[DFT-HSE06] Ca2NF [Fd-3m], (001) surface, 9.9 Å film: surface energy = 0.6 J/m²
[DFT-r2SCAN] Ag4CdGe2S7 [Cc, monoclinic], Br atom occupying a S lattice site (site 6 of 7), 1 in every 14 substituted: net spin moment of the cell = 1 μB, largest spin moment on one atom = 0.208 μB
[DFT-PBEsol] Y2Zn5Si [P21/m], neutral Zn vacancy (5-fold site), 32-atom cell: density of states within about 0.4 eV of the Fermi level = 0.411 states/eV per atom
[DFT-HSE06] YNiF5 [C2/c, monoclinic], (110) slab, film 10.1 angstroms in thickness (remark: not the ground state): net magnetic moment = 0.3 μB per atom
[DFT-HSE06] SrRuPF [P4/nmm, tetragonal], (100) slab, film 14.0 angstroms in thickness: work function = 3.5 eV
[DFT (LDA)] RuIr3 [R-3m, rhombohedral], (11-20) slab, film 5.4 angstroms in thickness: density of states within about 0.2 eV of the Fermi level = 1.332 states/eV per atom
[r2SCAN+D4] At, Se substituting for At in a sheet, 1 in 32: net spin moment of the cell = 1 μB, largest spin moment on one atom = 0.339 μB
[PET-OMat-S (machine-learned potential)] RbCl3 [P-1]: volume = 43 Å³ per atom